First-principles data

Crystal  Space group  Method  N(E_F) [per eV per atom]
SrPa2Cl11  I4/mcm, #140  r²SCAN+rVV10  0.80
La6IrIn2  P-62m, #189  r2SCAN  1.09